Calculated properties

According to rev-vdW-DF2, decomposition of adsorbed CHC(C)CC to adsorbed CCCC and adsorbed CH on Al/Ru-terminated RuAl(110) (remark: not checked against measurements) has a reaction energy (each species adsorbed separately) of -0.82 eV.
At the r2SCAN+rVV10 level, the etch step *ZrCl2 + HCl(g) → *ZrCl2-Cl + H (on 1 O), where Cl is shared with Zr (HCl splitting its H-Cl bond; once the site has reacted with 2 HCl) on clean (001) face of ZrO2 in the monoclinic phase (1.07 nm² cell) (remark: the surface is metastable, as it has a lower form) shows a zero-point correction to the reaction energy (from the separated reactants to the product) of 0.14 eV.
According to TASK on r2SCAN geometries, GaN (P63mc) with P on 6.25% of the N sites (2.7×10²¹ cm⁻³) (periodic array of neutral dopants, at the undoped r2SCAN lattice, no spin-orbit coupling) (remark: not checked against measurements; the valence band edge is ill-defined) has a computed mean energy of the impurity band in the gap (above the valence band edge) of 0.33 eV, a computed bottom of the impurity band in the gap (above the valence band edge) of -0.27 eV, a computed top of the impurity band in the gap (above the valence band edge) of 0.84 eV, a filling of the impurity band in the gap of 100 %, a share on P of the impurity band in the gap of 28 % and a share on P's neighbors of the impurity band in the gap of 24 %.
At the rev-vdW-DF2 level, the balanced reaction W(CO)6(g) + 6 NH3(g) ⟶ W(s) + 6 H2O(g) + 6 HCN(g) (remark: this method missed its lab check, putting depositions too far uphill) shows an electronic reaction energy of 7.72 eV, a reaction free energy with each gas at 1 bar (200 °C) of 3.67 eV, a reaction free energy with each gas at 1 bar (300 °C) of 2.93 eV and a reaction free energy with each gas at 1 bar (400 °C) of 2.20 eV.
According to rev-vdW-DF2, the band of the symmetric C-H stretch of CH2 bonded to C and Ru (2 modes per cell) at the reacting site after the step Ru(dmbd)(CO)3 → Ru(dmbd)(CO)2* + CO* (dmbd = 2,3-dimethylbutadiene) on clean Al(111) (1.1 nm² cell) (remark: such values missed their lab check in r2SCAN+rVV10; the product may have lower forms) has a harmonic wavenumber (intensity-weighted mean) of 3023 cm-1.
At the rev-vdW-DF2 level, the band of the C-H stretch of CH bonded to two C (2 modes per cell) at the reacting site after the step aniline → NHPh* + H* (aniline dissociates at a bond to H) on clean Co(0001) (0.8 nm² cell) (remark: the product may have lower forms) shows a mean length of the stretching bonds of 1.101 Å.
According to ωB97M-V/C-PCM//B3LYP-D4, the aqueous oxidation of the Si-Ge bond of SiH2-Ge on an edge of a ten-atom cage cut from silicon and capped with H, as on a (100) face, with Si elsewhere (a cluster model of SiGe) by HO2⁻ (3 further explicit waters, etchant at 1 mol/L, multistep oxidation) (remark: this method missed its lab check) has a Gibbs energy of the reactant complex relative to the separated reactants (25 °C) of 28.2 kJ/mol, a Gibbs energy of the first transition state relative to the separated reactants (Si-O forms, 25 °C) of 30.8 kJ/mol, a Gibbs energy of the intermediate relative to the separated reactants (adduct, 25 °C) of -3.6 kJ/mol, a Gibbs energy of the second transition state relative to the separated reactants (Ge-O forms, Si-Ge breaks and O-O breaks, 25 °C) of 40.3 kJ/mol and a Gibbs energy of the product complex relative to the separated reactants (25 °C) of -382.9 kJ/mol.
According to HSE06, a single-atom Cl adsorbate on the Se face of unsupported Janus 2H MoSSe monolayer (remark: not checked against measurements) has a binding energy of the free neutral atom to the sheet (positive if bound) of 0.68 eV.
At the rev-vdW-DF2//r2SCAN+rVV10 level, the reaction O(surface) + 1/2 S2(g) → S(surface) + 1/2 O2(g) on initially clean MgO(100) with 0.7 nm⁻² O exchanged for S (1.41 nm² cell) (remark: not checked against measurements) shows a mean reaction energy (from zero up to this coverage) of 1.94 eV.
At the binary-encounter-Bethe (BEB) theory on G0W0 levels//ωB97X-D3(BJ) level, gaseous TaF5(OH2) (name: aquapentafluorotantalum) (remark: not checked against measurements) shows a total electron-impact ionization cross section at 200 eV of 11.0 Å², a total electron-impact ionization cross section at 500 eV of 7.28 Å² and a total electron-impact ionization cross section at 1000 eV of 4.64 Å².
According to optB86b-vdW on r2SCAN geometries, Na solute in V2N [P-31m, trigonal] (rich limits set by the pure elements or spontaneous vacancies, ignoring other compounds) (remark: not checked against measurements) has an equilibrium activation energy of diffusion as an interstitial, from its most stable site (V-rich) of 4.43 eV and an equilibrium activation energy of diffusion as an interstitial, from its most stable site (N-rich) of 6.08 eV.
At the binary-encounter-Bethe (BEB) theory on G0W0 levels//ωB97X-D3(BJ) level, gaseous PtCl (name: platinum monochloride) (remark: not checked against measurements) shows a peak total electron-impact ionization cross section of 11.2 Å² and an electron energy at the peak of the ionization cross section of 69 eV.
According to r2SCAN+rVV10, the band of the Ga-O stretch of OH bonded to Ga (one mode per cell) at the reacting site after the step O-H* + O-ZnEt* → (O)2Zn* + C2H6 (earlier: ZnEt2 binds at O-H and loses Et as C2H6) on amorphous InGaZnO4 with 6.9 OH per nm² (1.2 nm² cell) (remark: not checked against measurements; one small patch, and a learned potential made the glass; the product may have lower forms) has an infrared intensity (per cell, field normal to the surface) of 2.2 km/mol.
According to r2SCAN+rVV10, 5-atom iron cluster on the (110) surface of tantalum (unreacted with the surface) (remark: this method missed its lab check) has an energy of the heaped or upright form less the flat-lying form of 1.17 eV.
According to r2SCAN+rVV10//rev-vdW-DF2, adsorbed NH2 + adsorbed O → adsorbed NH + adsorbed OH on Si-terminated Mo5Si3(110) (remark: the same calculation in rev-vdW-DF2 missed its lab check) has an activation barrier from the separately adsorbed reactants of 1.96 eV.
At the r²SCAN level, an undercoordinated Ge atom (three bonds to Si, one dangling bond) near the boundary between SiO2 and the (001) surface of relaxed Si0.75Ge0.25 (0.5 Å into the Si0.75Ge0.25 from interface 2, total charge +1, reaction: Ge-H + H in a bond of the channel → bare Ge + H2) (remark: one path at one site in one model; may include a change elsewhere in the stack; the same calculation in HSE06 missed its lab check) shows a reverse barrier of 0.55 eV.
According to optB86b-vdW on r2SCAN geometries, Ta migration by the vacancy mechanism in Ru2Al3 [I4/mmm] (on Al's site, paired with a vacancy of Al, rich limits set by the pure elements or spontaneous vacancies, ignoring other compounds) (remark: the same calculation in r2SCAN missed its lab check; a lower, disordered structure isn't counted; diffusion in real samples may be far faster) has an activation energy of diffusion with equilibrium vacancies (Ru-rich) of 3.19 eV and an activation energy of diffusion with equilibrium vacancies (Al-rich) of 4.30 eV.
According to DD-PBE0 on HSE06 geometries, Ge on La's site next to Ge on La's site in hexagonal La2O3 [P-3m1] (charge +1, spin 1/2, about C1 symmetry, nucleus: O with 5 La at 2.42 to 2.82 Å, 3.31 Å from the atom with the most spin, mean of 2 alike) (remark: this charge is never the stable one) has an isotropic ¹⁷O hyperfine coupling a of -10.0 MHz, an axial ¹⁷O hyperfine coupling b (A∥ = a + 2b) of -3.76 MHz, a quadrupole coupling eQVzz/h of ¹⁷O of 1.23 MHz and a net spin on the atom (in its Voronoi cell) of 0.030 electrons.
According to RPBE, ZrN [Fm-3m, cubic] (in hydrostatic tension) (remark: not checked against measurements; in r2SCAN an instability sets in before the peak) has an ideal hydrostatic tensile strength (first peak of the true stress) of 39.2 GPa and an engineering mean linear strain at the peak stress of 16 %.
At the RPBE//rev-vdW-DF2 level, HBr adsorbed on Mo(321) with an Br precoverage of 6.3 nm⁻² (1.11 nm² cell) (remark: the same calculation in rev-vdW-DF2 missed its lab check on clean surfaces) shows an adsorption energy (negative if bound) of 0.14 eV.
At the DD-r2SCAN level, the V_O–Zr_Si center in low quartz (SiO2) (net spin 1 μB at charge +1 and 0 μB at charge 0) (remark: one charge is never the lowest (negative U); such values missed their lab check) shows a vertical emission energy if radiative (electron capture at charge +1) of 4.48 eV, a vertical photoionization energy (electron release from charge 0) of 7.66 eV, a vertical emission energy if radiative (hole capture at charge 0) of 2.92 eV and a vertical photoionization energy (hole release from charge +1) of 6.10 eV.
According to optB88-vdW//rev-vdW-DF2, AlI3 adsorbed on Al-terminated γ-TiAl(110) precovered with 4.4 N(CH3)2 per nm² (1.37 nm² cell) (remark: the same calculation in rev-vdW-DF2 missed its lab check on clean surfaces; the surface itself rearranges; the layer rearranges into a higher form than its reference, and a lower one may exist) has an adsorption energy (negative if bound) of -1.03 eV.
At the HSE06-D3(BJ)//r2SCAN+rVV10 level, the etch step *HfF4 + HCl(g) → *HfF4-Cl + H (on 1 O), where Cl is shared with Hf (HCl splitting its H-Cl bond) on amorphous-phase HfO2, θ(F) = 6.7 nm⁻² (at a site where one Hf atom starts bonded to O at 1.96, O at 2.03, O at 2.03, F at 2.16, F at 2.18, F at 2.25, F at 2.43 Å, 1.19 nm² cell) (remark: not checked against measurements; a barrierless path may exist; a higher saddle may lie on the way; one patch of a glass that a learned potential made; one site of one small amorphous model; other bonds change too; the product isn't quite the equation's; the saddle covers only a later part of the step; the saddle covers only part of the step; the saddle may be that of another motion; the surface is metastable, as it has a lower form) shows a reverse barrier of 0.58 eV.
At the detailed balance with unit sticking on optB88-vdW//rev-vdW-DF2 level, Al(EtCp) adsorbed on Al-terminated Ni2Al3(10-11) (remark: the same calculation in rev-vdW-DF2 missed its lab check on binding energies) shows a log10 of the desorption rate constant in s⁻¹ (200 °C) of -2.2, a log10 of the desorption rate constant in s⁻¹ (300 °C) of 1.2 and a log10 of the desorption rate constant in s⁻¹ (400 °C) of 3.5.
According to LAK with a full core hole on r2SCAN geometries, an O atom (of a hydroxyl; neighbours In at 2.22 Å (which has 5 O), Ga at 2.22 Å (6 O), In at 2.43 Å (6 O); H at 0.971 Å; 0.97 Å from the defect) at interstitial H (charge +1; as a hydroxyl; nearest metals In at 2.6 Å, Ga at 2.6 Å, In at 2.7 Å, In at 2.8 Å and In at 3.5 Å) in non-crystalline In-Ga oxide of metal composition In:Ga = 2:1 (remark: such values missed their lab check; a learned potential made the glass) has a shift of the onset of the O K-edge absorption (relative to the same atom without the defect) of 1.71 eV and a shift of the centroid of the O K-edge absorption (relative to the same atom without the defect) of 0.62 eV.
According to HSE06, near-interfacial O_i defect in an a-HfO2/a-In3GaZn2O8 stack (5.4 Å into the amorphous In3GaZn2O8 from interface 2, bonded to 2 O at charge +2, bonded to 2 In + 1 Zn at charge -2) (remark: one site in one model; a metastable level; the glass itself may hold the carrier; its depth differs with its charge; this method missed its lab check; includes rebonding) has a mass-weighted displacement ΔQ between the charge states (+2/+1) of 11.9 amu^½ Å.
At the harmonic transition-state theory on optB88-vdW//rev-vdW-DF2 level, the reaction MoH2Cp2* → MoH2(cyclo[CCHCHCHCH])(Cp)* + H* on Si-terminated tetragonal MoSi2(112) precovered with 19.4 Mo per nm² (1.65 nm² cell) (remark: the same calculation in rev-vdW-DF2 missed its lab check on clean surfaces' barriers; an adsorbate's ring lies on the surface, and has nearly left its metal; an adsorbed state may be short-lived; may be too fast, as any rise to the separated fragments isn't counted) shows a log10 of the forward rate constant in s⁻¹ (200 °C) of 8.3, a log10 of the forward rate constant in s⁻¹ (300 °C) of 9.0 and a log10 of the forward rate constant in s⁻¹ (400 °C) of 9.6.
At the HSE06 on r2SCAN geometries level, an O atom (bonded to 2 Ga and 1 Zn; 3.51 Å from the defect) at interstitial H (charge -1; as a hydroxyl; nearest metals Ga at 2.5 Å, Ga at 2.5 Å, Ga at 2.6 Å, Ga at 3.0 Å and Ga at 3.1 Å) in non-crystalline Ga-Zn oxide of metal composition Ga:Zn = 2:1 (remark: such values missed their lab check; a learned potential made the glass; metals trap two of the electrons; includes a lasting rearrangement of the glass) shows a quadrupole coupling C_Q of ¹⁷O of 6.06 MHz.
At the r2SCAN+rVV10 level, Tm-substituted polar orthorhombic HfO2 with Tm on 6.25% of cation sites and 1.56% of the O sites vacant to compensate it (stress-free, one quasi-random Hf30Tm2O63 cell, uniform polarization reversal through the tetragonal structure) (remark: the tetragonal structure is distorted) shows a mean travel of the anions relative to the cations of 0.540 Å and an effective charge of an anion over its travel of -1.95 e.
According to PBE0-D3(BJ) on r2SCAN+rVV10 geometries, the reaction Hf-O + NH3 → Hf-NH2 + H-O of one molecule with one Hf-O bond in a-Hf2Si2O5N2 (at one 2.24 Å bond picked for a low transition state, with the attacked Hf bonded to 6 O, and the leaving O to 1 Si and 2 Hf at angles of 98° and 142° to the bond) (remark: not checked against measurements; a learned potential made the glass; other bonds change too; the search is unsure in glasses with a metal; includes a lasting rearrangement of the glass) has an energy of the molecule beside the bond before it reacts (relative to the free gas and the empty glass) of -0.66 eV.
At the r²SCAN level, α-In2Se3-type AlInSe2Te monolayer, atomic planes Se/Al/Te/In/Se from bottom to top (the polar form is the one with its fourfold metal below, in a form that is polar, but stacked as AbBaC, on its own relaxed lattice) (remark: not checked against measurements) shows an energy relative to the polar form of -17.68 meV per 5-atom cell.
According to TASK on r2SCAN geometries, Be-doped InSb (F-43m, 4.5×10²⁰ cm⁻³, 3.12% of In sites substituted) (periodic array of neutral dopants, at the undoped r2SCAN+rVV10 lattice, no spin-orbit coupling) (remark: the same calculation in HSE06 missed its lab check) has a rise of the absorption edge of 0.433 eV, an optical effective mass of the holes of 0.371 m_e and a unscreened plasma energy of 1.29 eV.